Calculated properties

Pd substituting for Rh in RhPt2 (space group P-3m1) (under +1.5% of biaxial strain in the (0001) plane ({111} on the underlying cubic axes), 1 in 9) was studied in DFT (PBE), where its substitutional energy equals 0.07 eV.
BaTe2O6 (space group Cmcm) was studied in r2SCAN meta-GGA, where its static dielectric constant κ equals 26.9. In experiments on it, the static permittivity is 21 (ceramic, at microwave frequency).
Within PET-MAD-S 1.6+D3(BJ) (machine-learned potential), a neutral S vacancy in CuGaSSe (space group I212121) (32-atom cell, from the pure elements) is found to have a defect formation energy of 3.17 eV.
Within r2SCAN meta-GGA, the (100) face of löllingite (As2Fe) (d_slab = 10.5 Å) is found to have an E_vac − EF of 4.86 eV.
Within RPBE, the (10-10) surface of Li2SnF6 (space group P-31m) (8.7 Å film) is found to have a surface energy σ of 0.28 J m⁻².
Within DFT (PBEsol), Cl6CsPdRb (space group F-43m, no. 216) is found to have a linear birefringence (e-ray index minus o-ray index) of 0.000.
Ge3Pd2Pt4 (space group Amm2, no. 38) was studied in PET-OMAD-S (machine-learned potential), where its bulk elastic modulus equals 191 GPa.
Within DFT-LDA, a sheet of NbWS4 (space group Cm) (1 layer) is found to have a DOS near EF (about ±0.2 eV) of 0.462 states/eV per atom.
Within DFT (PBEsol), the GeSi (0001) surface (space group R-3m, no. 166) (film thickness: 6.4 Å, termination: H) is found to have an E_vac − E_VBM of 4.74 eV.
Within DFT (PBEsol), the (001) surface of InBi (space group P4/nmm) (14.6 Å film) is found to have an E_vac − EF of 4.37 eV.
Eu_In in Al3Ga2InN6 (space group Cm, no. 8) (on 1 of 4 sublattice sites) was studied in DFT (PBEsol), where its unit-cell edge length a equals 16.77 angstrom, its unit cell dimension b equals 3.198 angstrom, its lattice constant c equals 5.202 angstrom, its mean dopant-site bond length (CN = 4) equals 2.227 angstrom and its volume change per atom equals 0.876 %.
A sheet of GeSb2S2Te2 (space group R3m) (2 layers) was studied in rev-vdW-DF2 (remark: doubtful), where its calculated direct gap Eg,dir equals 0.394 eV.
Within r²SCAN+rVV10, H2NiO2 (space group P-3m1) is found to have an electron effective mass of 1.56 m_0.
Within SevenNet-0 (machine-learned potential), AlGeInO6Sn (space group R3, no. 146) is found to have a C44 of 33.16 GPa, a highest Γ-point phonon frequency of the simulation cell of 611.1 cm⁻¹, an enthalpy of mixing ΔH_mix from the R3 end members SnIn2GeO6 and SnAl2GeO6 of -20.50 meV atom⁻¹, a νH of 0.351, an isotropic aggregate VP of 5.540 km/s and a S-wave velocity of the polycrystalline material of 2.658 km/s.
Within SevenNet-0+D3(BJ) (machine-learned potential), Ga3InSe4 (space group Cm, no. 8) is found to have a G_VRH of 14.64 GPa and a Young's modulus E in the Hill approximation of 37.90 GPa.
An atomically thin sheet of PtSe4Sn (space group C2/c, no. 15) (2-layer) was studied in PBE+D3(BJ), where its electron affinity χ equals 4.55 eV.